Compound & Symmetry & Functional & Calculated band gap including spin-orbit coupling [eV] \\
\hline
tetragonal In1 Pd4 Sn1 Zn2 & P4/mmm & r2SCAN & 0.00 \\
AgAu2In2 & Pmmn & r2SCAN & 0.00 \\
La2PdI2 & R-3m & HSE06 & 0.00 \\
Ti2Ta2C3 & C2/m & r2SCAN & 0.00 \\
Ba2AgHfS5 & Cmc21 & r2SCAN+rVV10 & 0.00 \\
tetragonal Ir3 V2 Zn1 & P4/mmm & r2SCAN & 0.00 \\
tetragonal Al1 Cu2 La1 Sn1 & P4/nmm & r2SCAN & 0.00 \\
tetragonal Ga1 Ni2 Pt1 & P4/mmm & r2SCAN & 0.00 \\
Ca2Mg3Ir & P63/mmc & r2SCAN & 0.00 \\
InBi & I4/m & r2SCAN+rVV10 & 0.00 \\
rhombohedral Fe8 Hf3 Zn1 & R3m & r2SCAN & 0.00 \\
TiTeSe & P2/m & HSE06 & 0.00 \\
BaPtAl & Pnma & r2SCAN & 0.00 \\
orthorhombic Bi1 Ga2 In4 & Cmmm & r2SCAN & 0.00 \\
cubic Mg4 Pt1 Zn1 & F$\bar{4}$3m & r2SCAN & 0.00 \\
Yb3Ni & Pnma & r2SCAN & 0.00 \\